Within r2SCAN meta-GGA, GdSiBO5 (space group P31) (remark: the magnetic order is undecided) is found to have a max. atomic moment of 6.88 Bohr magnetons, a μ_0M of 0.95 T and a FM stabilisation energy against the most favourable competing order of 0.0 meV per magnetic atom.

rhombohedral Ba4CrHfMo2O12 (space group R-3m) was studied in r2SCAN meta-GGA, where its max. atomic moment equals 2.26 Bohr magnetons, its μ_0M equals 0.00 T and its abs(P(E_F)) equals 100 %.

Within r2SCAN meta-GGA, orthorhombic SrLaRh2O6 (space group Pmn21) is found to have a max. atomic moment of 0.27 Bohr magnetons, a μ_0M of 0.09 T, an abs(P(E_F)) of 98 % and a FM stabilisation energy against the most favourable competing order of 4 meV per magnetic atom.

Within r2SCAN+U, V6B14O25NI (space group R3) (remark: the magnetic order is undecided) is found to have a max. atomic moment of 2.26 Bohr magnetons and a μ_0M of 0.46 T.

Within r2SCAN+U, tetragonal ZnCrRhO4 (space group P4122) is found to have a max. atomic moment of 2.44 Bohr magnetons, a μ_0M of 0.00 T and a FM stabilisation energy against the most favourable competing order of -7 meV per magnetic atom.

Within r2SCAN+U, monoclinic Lu2Cu3FeO6 (space group C2/m) is found to have a max. atomic moment of 4.03 Bohr magnetons, a μ_0M of 0.00 T and a FM stabilisation energy against the most favourable competing order of -3 meV per magnetic atom.

Within r2SCAN meta-GGA, rhombohedral Sm5YN4 (space group R-3m) (remark: 4f moments left out; the magnetic order is undecided) is found to have a max. atomic moment of 0.25 Bohr magnetons, a μ_0M of 0.00 T, an abs(P(E_F)) of 0.00 % and a FM stabilisation energy against the most favourable competing order of -3 meV per magnetic atom.

Within r2SCAN meta-GGA, monoclinic Li5Ni4GaTi2O12 (space group C2) is found to have a max. atomic moment of 1.62 Bohr magnetons, a μ_0M of 0.22 T and a FM stabilisation energy against the most favourable competing order of -3 meV per magnetic atom.